an arsenic dangling bond backed by two Ga atoms and one As atom, near an Al2O3/GaAs(001) (As-terminated) interface (1.6 Å into the GaAs from interface 2, the lower As-terminated (001) face of GaAs against Al2O3, total charge 0, reaction: As-H + H′2 → As-H′ + HH′) was studied in RPBE (remark: one path at one site in one model; an end point may not be fully relaxed; the path dips below its end; not checked against measurements), where its energy of the final state relative to the neutral passivated site alone and H2 in the gas equals 0.60 eV.